DFT results

## monoclinic In5Ga2Te5Se2 [No. 8], Bi_In center (site 4 of 5), 1 in 15
r2SCAN meta-GGA results
a: 7.418 Å
b lattice parameter: 4.280 Å
unit-cell edge length c: 24.54 Å
⟨d_NN⟩ (dopant site, 6-fold coordination): 3.145 Å
relative change in volume per atom: 0.788 %

## triclinic H8CdCuO4Cl4 [No. 2], S_O center (2-fold site), 1 in 8
DFT (PBEsol) results
a: 3.946 Å
b lattice parameter: 7.241 Å
unit-cell edge length c: 8.620 Å
⟨d_NN⟩ (dopant site, 2-fold coordination): 1.377 Å
relative change in volume per atom: 5.450 %

## trigonal CuAs2Se [No. 156]
r2SCAN+D3(BJ) results
a: 3.724 Å
unit-cell edge length c: 6.928 Å
mass per unit volume: 5.834 g/cm^3
average nearest-neighbor distance: 2.377 Å
average interlayer spacing: 6.928 Å

## triclinic La3Au3Zn8 [No. 2]
r2SCAN meta-GGA results
a: 4.492 Å
b lattice parameter: 8.319 Å
unit-cell edge length c: 8.512 Å

## cubic Nb2MoCo [No. 225], Zr_Nb center, 1 in 16
DFT (PBEsol) results
a: 6.251 Å
⟨d_NN⟩ (dopant site, 8-fold coordination): 2.741 Å
relative change in volume per atom: 0.576 %

## monoclinic Ba3Cu4Sb4 [No. 12]
r2SCAN meta-GGA results
a: 26.89 Å
b lattice parameter: 4.606 Å
unit-cell edge length c: 4.836 Å
mass per unit volume: 6.499 g/cm^3
average nearest-neighbor distance: 2.830 Å
cell angle beta (conventional cell): 100.3 deg

## cubic Mo6PtGa [No. 200]
r2SCAN meta-GGA results
a: 4.968 Å
mass per unit volume: 11.38 g/cm^3
average nearest-neighbor distance: 2.520 Å
mean interatomic distance between platinum and its 12 nearest neighbouring atoms: 2.789 Å

## tetragonal ordered Sc3In0.25Al0.75 [No. 123], Ge_Al center (site 2 of 2), 1 in 6
r2SCAN meta-GGA results
a: 4.444 Å
unit-cell edge length c: 17.74 Å
⟨d_NN⟩ (dopant site, 12-fold coordination): 3.104 Å
relative change in volume per atom: -0.743 %

## AgGaSTe [Cc]
r2SCAN meta-GGA results
a: 8.563 Å
b lattice parameter: 8.593 Å
unit-cell edge length c: 6.907 Å

## monoclinic RuAsP [No. 10]
r2SCAN meta-GGA results
a: 5.278 Å
b lattice parameter: 2.952 Å
unit-cell edge length c: 6.059 Å

## monoclinic Y5Ir2O12 [No. 12]
DFT (PBEsol) results
a: 12.21 Å
b lattice parameter: 5.954 Å
unit-cell edge length c: 7.114 Å
mass per unit volume: 6.857 g/cm^3
average nearest-neighbor distance: 2.112 Å
cell angle beta (conventional cell): 107.0 deg

## tetragonal Ti2RhCuAl8 [No. 123], Si_Al center (next to 5 Al, 2 Rh and 2 Ti), 1 in 16
r2SCAN meta-GGA results
a: 4.138 Å
unit-cell edge length c: 12.34 Å
⟨d_NN⟩ (dopant site, 9-fold coordination): 2.687 Å
relative change in volume per atom: -1.095 %

## tetragonal NbRu3Al2 [No. 123]
r2SCAN meta-GGA results
a: 3.074 Å
unit-cell edge length c: 9.017 Å

## HfV2MoO10 [Pmn21], In substituting for Hf, 1 in 4
HSE06 hybrid DFT results
a: 5.595 Å
b lattice parameter: 11.94 Å
unit-cell edge length c: 7.064 Å
⟨d_NN⟩ (dopant site, 6-fold coordination): 2.110 Å
relative change in volume per atom: 0.848 %

## hexagonal Sr2NiZn2P3 [No. 194], Zr_Sr center, 1 in 12
r2SCAN meta-GGA results
a: 4.008 Å
unit-cell edge length c: 22.79 Å
⟨d_NN⟩ (dopant site, 12-fold coordination): 3.107 Å
relative change in volume per atom: -1.727 %

## rhombohedral CaCu3Se3 [No. 148], Sc_Ca center, 1 in 4
r2SCAN meta-GGA results
a: 6.896 Å
unit-cell edge length c: 20.12 Å
⟨d_NN⟩ (dopant site, 6-fold coordination): 2.783 Å
relative change in volume per atom: -2.526 %